DFT results

HfTa₄Si₃(1 0 1) [I4/mcm], film 4.5 angstroms in thickness by r²SCAN => average nearest-neighbour interatomic distance 2.604 Å, separation of the film's two opposite outermost atomic planes 2.811 Å, shortest interatomic contact 2.543 Å
Mn₃Co₅Ni₂(1 1 0) [P4/mmm], film 3.4 angstroms in thickness by PBEsol (remark: not the ground state) => average nearest-neighbour interatomic distance 2.364 Å, separation of the film's two opposite outermost atomic planes 2.206 Å, shortest interatomic contact 2.309 Å
B2CS [I-42d], (110) surface, 5.8 Å film by HSE06 => average nearest-neighbour interatomic distance 1.607 Å, separation of the film's two opposite outermost atomic planes 4.810 Å, shortest interatomic contact 1.478 Å
NbW₄Mo₅(1 1 0) [P4/mmm], film 8.9 angstroms in thickness by r²SCAN => average nearest-neighbour interatomic distance 2.660 Å, separation of the film's two opposite outermost atomic planes 6.766 Å, shortest interatomic contact 2.627 Å
ordered WS₀.₅Te₁.₅ [Pm], sheet, layer count 2 by r2SCAN+D3(BJ) => average nearest-neighbour interatomic distance 2.609 Å, thickness between the outermost atoms 11.07 Å, average layer-to-layer distance 7.043 Å
Mg₃PdGa₂Al₃(101̄0) [P6̄2m], film 5.9 angstroms in thickness by r²SCAN => average nearest-neighbour interatomic distance 2.621 Å, separation of the film's two opposite outermost atomic planes 4.463 Å, shortest interatomic contact 2.565 Å
LiSbO₃(112̄0) [R3̄c], film 5.2 angstroms in thickness by HSE06 => average nearest-neighbour interatomic distance 1.918 Å, separation of the film's two opposite outermost atomic planes 4.576 Å, shortest interatomic contact 1.837 Å
Mg₂MnCl₆ [C2/m], sheet, layer count 2 by r2SCAN+rVV10 => average nearest-neighbour interatomic distance 2.504 Å, thickness between the outermost atoms 8.620 Å, average layer-to-layer distance 5.845 Å
PtSeTe(0 1 0) [C2/m], film 6.0 angstroms in thickness by PBEsol => average nearest-neighbour interatomic distance 2.506 Å, separation of the film's two opposite outermost atomic planes 3.834 Å, shortest interatomic contact 2.406 Å
Ag₈Zn₂Ga, (001) film, ~12 Å thick, indexed on the ordered crystal's axes, outermost Ag replaced by Mg by PBEsol => average nearest-neighbour interatomic distance 2.690 Å, thickness between the outermost atoms 11.51 Å, minimum distance d_min from a substitution site to any atom in the rest of the slab 2.738 Å
TaCo₂B₄(1 0 0) [Immm], film 7.6 angstroms in thickness by r²SCAN => average nearest-neighbour interatomic distance 1.927 Å, separation of the film's two opposite outermost atomic planes 6.105 Å, shortest interatomic contact 1.728 Å
ordered Cd₀.₄Hg₀.₄Zn₀.₂Te(1 0 0) [I4̄m2], film 9.1 angstroms in thickness by HSE06 => average nearest-neighbour interatomic distance 2.736 Å, separation of the film's two opposite outermost atomic planes 7.535 Å, shortest interatomic contact 2.619 Å